Calculated properties

B2GP-PLYP-D3(BJ)//ωB97X-D3(BJ) run on the gas-phase dissociation GeMe3(SiH3) → GeMe2(SiH3) + CH3 (remark: not checked against measurements) finished: bond dissociation energy D_0 = 3.25 eV
DFT-PBEsol run on otherwise H-covered Si(001)-2×1, band of the Ge-H stretch of GeH2 bonded to two Si (the lower in wavenumber of 2 such; one mode per cell) at the reacting site before the step Cl* + H* → HCl(g) (with both atoms from the first of two neighbouring top atoms that aren't dimerised (SiH-Cl and GeH-H); each site atom also has an outer H), 2.4 nm² cell finished: band position (harmonic approximation) = 2007 cm^-1